{"compound": "LiC2O2", "space_group": "C2/m, No. 12", "method": "vdW-DF3-opt1", "remark": "without LO-TO splitting", "highest phonon wavenumber at q = 0 (without LO–TO splitting) [cm^-1]": 1827}
{"compound": "Pd3Ge2", "space_group": "P-3m1, No. 164", "method": "HSE06 hybrid DFT", "theoretical band gap [eV]": 0.00}